Computed values

Within ωB97M-V//ωB97X-D3(BJ), the reaction CoOCl2⁺(g, rearranged) → CoOCl⁺(g) + Cl(g) (remark: not checked against measurements; unsure, as CCSD(T) disagrees; a ground state's spin is unsure) is found to have a dissociation energy at 0 K of 2.36 eV.
Within transition-state theory on r2SCAN+rVV10, HfCl4 adsorbed on a full inhibitor layer of butanal (bound by butanal → C4H7O* + ½ H2; 5.6 per nm²), less one molecule per cell, on clean (100) surface of TiN (10 Pa gas pressure, 1.78 nm² cell) (remark: not checked against measurements; it binds more strongly between the inhibitors; with estimated vibrations) is found to have a log10 of the equilibrium fractional coverage by the intact molecule, ignoring reactions (250 °C) of -9.2.
Within PBE0-D3(BJ)/SMD//B3LYP-D4 with no outer waters and a literature proton hydration energy, the deprotonation of aqueous [CeCl(H2O)7]³⁺ to give [CeCl(OH)(H2O)6]²⁺ and H⁺ (remark: the same calculation in ωB97M-V/SMD missed its lab check; the method's mean absolute error on like measurements is 4.1 log units) is found to have a pKa at 25 °C of -6.6.
Within ωB97M-V//ωB97X-D3(BJ), gaseous SiClBrI (name: bromochloroiodosilyl radical) is found to have a root-mean-square radius of the orbital emptied by vertical ionization of 2.1 Å.
The ligand transfer F* + Si(CH3)4 → CH3* + SiF(CH3)3, which hands CH3 to a top La atom (originally bonded to 9 F) on LaF3(0001) (1.33 nm² cell) was studied in ωB97M-V//r2SCAN+rVV10 (remark: r2SCAN+rVV10 missed its lab check on barriers), where its activation barrier (from the adsorbed state) equals 2.13 eV and its transition-state energy (relative to the separated reactants) equals 1.58 eV.
W replacing Ti (W_Ti) in dititanium nitride (#136) was studied in r2SCAN meta-GGA, where its magnetic moment of W equals 0.0 μB, its relaxation volume equals -0.7 Å³ and its shortest W-N distance equals 2.06 Å.
Within rev-vdW-DF2, the elementary step CH3C(CH3)NCH* → CH3C(CH3)NC* + H* at the Ni/Si-terminated (111) surface of NiSi (remark: this method missed its lab check) is found to have an activation barrier from the adsorbed reactant of 1.22 eV.
Within r2SCAN+rVV10, Mo(CO)6 adsorbed on Si(111), with one H on each top Si atom (coverage 0.87 per nm², intact) is found to have a deformation energy of the surface of 0.00 eV, a deformation energy of the adsorbate of 0.00 eV, an interaction energy of the deformed adsorbate and surface of -0.28 eV and a nonlocal dispersion term of the adsorption energy of -0.26 eV.
Within LC-ωPBE-D3(BJ)/SMD//B3LYP-D4, the attack of HF(aq) that breaks the Si–N bond of Si(NH2)2F-NHSiH3 (a cluster representing silicon nitride) (extra explicit waters: 3, etchant: 1 M, mechanism: associative) (remark: this method missed its lab check; probably overstates the barrier, as another protonated group would leave first; another path, with a much lower barrier, may be taken instead; ωB97M-V's Si-N barriers are far below those from measured etch rates) is found to have a Gibbs energy barrier at 25 °C (largest rise from the reactants or any minimum reached first) of 58.8 kJ/mol and a log10 of the Eyring rate per bond in s⁻¹ (25 °C, 1 mol/L of etchant) of 2.5.
the gas-phase ion-pair formation e⁻ + SiOBr2 → SiBr2⁺ + O⁻ + e⁻ was studied in PBE0-D3(BJ)//ωB97X-D3(BJ) (remark: not checked against measurements), where its thermochemical threshold energy at 0 K equals 13.05 eV.
Within PW6B95-D3(BJ)//ωB97X-D3(BJ), the gas-phase reaction Si(CH3)3(N(CH3)2) + Si(OH)3(Si(OH)3) → Si(CH3)3(Si(OH)3) + Si(OH)3(N(CH3)2) (second reactant: a molecular model of an oxygen vacancy, which is an Si-Si bond; surface modeled: silica) (remark: not checked against measurements) is found to have a reaction enthalpy at 298 K of -18.7 kJ/mol.
Within ωB97M-V//ωB97X-D3(BJ), the gas-phase dissociative electron attachment e⁻ + Ni(dmamp)2 → Ni(dmamp)⁻ + dmamp (dmamp: 1-dimethylamino-2-methyl-2-propoxo) (remark: not checked against measurements; the double hybrid and the other functionals disagree; a ground state's spin is unsure) is found to have a thermochemical threshold energy at 0 K of 4.29 eV.
Within PBE0-D3(BJ)/SMD//B3LYP-D4 with no outer waters, the reaction of [Au(H2O)2]⁺ with Cl⁻ in water to give dissolved [AuCl(H2O)] and H2O (remark: the same calculation in ωB97M-V/SMD missed its lab check; the method's mean absolute error on like measurements is 8.8 log units) is found to have a log10 of the binding constant at 25 °C of 19.7.
Within HSE06 hybrid DFT, O replacing C (O_C) in 4H-carborundum (#186) (4H polytype, charge +1, spin 1/2, on the hexagonal site of C, about Cs symmetry, nucleus: C with 4 Si at 1.88 to 1.90 Å, 4.59 Å from the atom with the most spin, mean of 2 alike) is found to have a principal ¹³C hyperfine value (smallest in size) of 17.4 MHz, a principal ¹³C hyperfine value (middle in size) of 17.5 MHz, a principal ¹³C hyperfine value (largest in size) of 20.4 MHz and a core-polarization part of the isotropic ¹³C hyperfine coupling of -0.50 MHz.
the gas-phase dissociative ionization e⁻ + BH2(NMe3) → BH(NMe3) + H⁺ + 2 e⁻ was studied in PBE0-D3(BJ)//ωB97X-D3(BJ) (remark: not checked against measurements; a ground state's spin is unsure), where its thermochemical threshold energy at 0 K equals 17.90 eV.
Within r2SCAN meta-GGA, Ir_i in amorphous WN (largest interstitial voids as initial sites, relaxed, arithmetic mean over sites) (remark: not checked against measurements; a learned potential made the glass; the glass settled further at some sites) is found to have a solution energy (against bulk Ir) of 0.92 eV.